DFT results

Compound, Case, Theory, Wiberg bond index of the Al–N bond to the leaving group, Charge of the central Al in Knizia's intrinsic atomic orbital scheme [e], Leaving-nitrogen IAO charge [e]
the first intermediate in the aqueous oxidation of the Al-N bond of Al(OH)2(H2O)-NH2 (a cluster model of AlN) by Br2, "3 further explicit waters, etchant at 1 mol/L, multistep oxidation; at this point: with the bond whole and no new group other than water on the metal", ωB97M-V/SMD//B3LYP-D4, 0.40, 1.49, -0.80